DFT results

When monoclinic NiZrHfP (P21/m) is calculated with DFT-r2SCAN, the nearest neighbours (Ni–P) is 2.29 Å, the nearest neighbours (Hf–Ni) is 2.68 Å and the nearest neighbours (Zr–Ni) is 2.68 Å.
We ran DFT-r2SCAN on rhombohedral Ga5Co10FeMn4 (R-3m) and found that its nearest neighbours (Mn–Co) is 2.42 Å, its nearest neighbours (Co–Ga) is 2.44 Å and its nearest neighbours (Fe–Co) is 2.44 Å.
When tetragonal CaSrOTe (P4/nmm) is calculated with DFT-r2SCAN, the nearest neighbours (Ca–O) is 2.39 Å, the nearest neighbours (Sr–O) is 2.42 Å and the nearest neighbours (Sr–Te) is 3.26 Å.
When monoclinic Ga3Pd2Zr2 (C2/m) is calculated with DFT-r2SCAN, the nearest neighbours (Ga–Ga) is 2.52 Å, the nearest neighbours (Pd–Ga) is 2.52 Å and the nearest neighbours (Zr–Pd) is 2.86 Å.
We ran DFT-r2SCAN on tetragonal CuPt4Y2Ge3 (P-4m2) and found that its nearest neighbours (Pt–Ge) is 2.38 Å, its nearest neighbours (Pt–Cu) is 2.49 Å and its nearest neighbours (Y–Pt) is 3.19 Å.
When BaNi2S3 (P41212) is calculated with DFT-r2SCAN, the nearest neighbours (Ni–S) is 2.19 Å and the nearest neighbours (Ba–S) is 3.15 Å.
When P2Se (Pm) is calculated with r2SCAN+rVV10, the nearest neighbours (P–P) is 2.22 Å and the nearest neighbours (P–Se) is 2.30 Å.
When triclinic C28H34N8O8S2 (P-1) is calculated with r2SCAN+rVV10, the nearest neighbours (O–S) is 1.47 Å.
When hexagonal SnTi3B (P63/mmc) is calculated with DFT-r2SCAN, the nearest neighbours (Ti–B) is 2.17 Å and the nearest neighbours (Ti–Sn) is 3.00 Å.
We ran DFT-r2SCAN on tetragonal ScAcSrO4 (I4mm) and found that its nearest neighbours (Sc–O) is 2.03 Å, its nearest neighbours (Sr–O) is 2.42 Å and its nearest neighbours (Ac–O) is 2.44 Å.
When monoclinic C14H4N2O8Pb2 (C2/c) is calculated with r2SCAN+rVV10, the nearest neighbours (C–H) is 1.08 Å, the nearest neighbours (C–O) is 1.25 Å, the nearest neighbours (C–N) is 1.33 Å, the nearest neighbours (C–C) is 1.39 Å and the nearest neighbours (Pb–O) is 2.44 Å.
We ran DFT-r2SCAN on MnRh3Ga4 (P4/mmm) and found that its nearest neighbours (Rh–Ga) is 2.58 Å and its nearest neighbours (Mn–Ga) is 2.65 Å.
We ran DFT-r2SCAN on tetragonal Rh2CoMg (P4/mmm) and found that its nearest neighbours (Co–Rh) is 2.56 Å and its nearest neighbours (Mg–Rh) is 2.70 Å.
We ran r2SCAN+U on trigonal NpInMgBr6 (P-31c) and found that its nearest neighbours (Mg–Br) is 2.69 Å, its nearest neighbours (Np–Br) is 2.92 Å and its nearest neighbours (In–Br) is 3.31 Å.
We ran DFT-r2SCAN on orthorhombic TaAlCe2N5 (Cmc21) and found that its nearest neighbours (Al–N) is 1.86 Å, its nearest neighbours (Ta–N) is 2.02 Å and its nearest neighbours (Ce–N) is 2.34 Å.
We ran DFT-r2SCAN on Sr2Au3In2 (Cmcm) and found that its nearest neighbours (Au–Au) is 2.70 Å, its nearest neighbours (Au–In) is 2.82 Å and its nearest neighbours (Sr–Au) is 3.20 Å.
We ran r2SCAN+U on tetragonal CoZnMg14O16 (P4/mmm) and found that its nearest neighbours (Mg–O) is 2.08 Å, its nearest neighbours (Co–O) is 2.11 Å and its nearest neighbours (Zn–O) is 2.11 Å.
We ran DFT-r2SCAN on tetragonal Sn4CuNi3Y2 (P-4m2) and found that its nearest neighbours (Ni–Sn) is 2.46 Å, its nearest neighbours (Cu–Sn) is 2.55 Å and its nearest neighbours (Y–Sn) is 3.27 Å.
We ran DFT-r2SCAN on orthorhombic GaCaGe (Pnma) and found that its nearest neighbours (Ga–Ge) is 2.59 Å and its nearest neighbours (Ca–Ge) is 3.06 Å.
We ran DFT-r2SCAN on monoclinic AlAg4F7 (C2/m) and found that its nearest neighbours (Al–F) is 1.77 Å and its nearest neighbours (Ag–F) is 2.29 Å.
When tetragonal IrRh6Sc (P4/mmm) is calculated with DFT-r2SCAN, the nearest neighbours (Rh–Rh) is 2.64 Å, the nearest neighbours (Rh–Ir) is 2.69 Å and the nearest neighbours (Sc–Rh) is 2.72 Å.
We ran DFT-r2SCAN on cubic Fe6Y12Ge (Im-3) and found that its nearest neighbours (Fe–Fe) is 2.18 Å, its nearest neighbours (Y–Fe) is 2.77 Å and its nearest neighbours (Y–Ge) is 3.45 Å.
We ran DFT-r2SCAN on cubic CuTeSe (P213) and found that its nearest neighbours (Te–Se) is 2.55 Å and its nearest neighbours (Cu–Se) is 2.62 Å.
We ran DFT-r2SCAN on monoclinic calcium stannate (P21/c) and found that its nearest neighbours (Sn–O) is 1.99 Å and its nearest neighbours (Ca–O) is 2.30 Å.
We ran DFT-r2SCAN on orthorhombic AlCo2LaC (Cmcm) and found that its nearest neighbours (Co–C) is 1.76 Å, its nearest neighbours (Co–Al) is 2.51 Å and its nearest neighbours (La–C) is 2.75 Å.
We ran DFT-r2SCAN on tetragonal ZnRh3La2Si4 (P-4m2) and found that its nearest neighbours (Rh–Si) is 2.43 Å, its nearest neighbours (Zn–Si) is 2.51 Å and its nearest neighbours (La–Si) is 3.21 Å.
We ran DFT-r2SCAN on Y2RhZn2 (C2/c) and found that its nearest neighbours (Rh–Zn) is 2.59 Å and its nearest neighbours (Y–Rh) is 2.89 Å.
When monoclinic YDy2Rb3S6 (C2/m) is calculated with r2SCAN+rVV10, the nearest neighbours (Dy–S) is 2.76 Å, the nearest neighbours (Y–S) is 2.76 Å and the nearest neighbours (Rb–S) is 3.29 Å.
We ran DFT-r2SCAN on La2Mg4RuIr (Amm2) and found that its nearest neighbours (La–Ru) is 2.40 Å, its nearest neighbours (Mg–Ru) is 2.75 Å, its nearest neighbours (La–Ir) is 2.77 Å and its nearest neighbours (Mg–Ir) is 2.77 Å.
When tetragonal Zn4Rh2Y (P42/mnm) is calculated with DFT-r2SCAN, the nearest neighbours (Rh–Zn) is 2.53 Å and the nearest neighbours (Y–Rh) is 3.00 Å.
When hexagonal Pb3Ag3Eu2Ca (P-6m2) is calculated with DFT-r2SCAN, the nearest neighbours (Ag–Pb) is 2.85 Å, the nearest neighbours (Ca–Pb) is 3.30 Å and the nearest neighbours (Eu–Ag) is 3.32 Å.
When Mg3Cr4(PO4)6 (P-1) is calculated with r2SCAN+U, the nearest neighbours (P–O) is 1.48 Å, the nearest neighbours (Cr–O) is 1.89 Å and the nearest neighbours (Mg–O) is 1.99 Å.